Within r2SCAN-D4//rev-vdW-DF2, solid Ba(C5Me5)2(thf)2 (molecular crystal, space group C2/c, 4 formula units per primitive cell) (remark: the same calculation in rev-vdW-DF2 missed its lab check on differences between like compounds) is found to have a Δ_subH at 298 K of 165.6 kJ mol⁻¹.
the sublimation Al2(NHtBu)2(NMe2)4(s) → Al2(NHtBu)2(NMe2)4(g) (molecular crystal, space group P21/c, 2 formula units per primitive cell) was studied in PBE0-D4//rev-vdW-DF2 (remark: the same calculation in rev-vdW-DF2 missed its lab check on differences between like compounds), where its Δ_subH at 298 K equals 104.5 kJ mol⁻¹.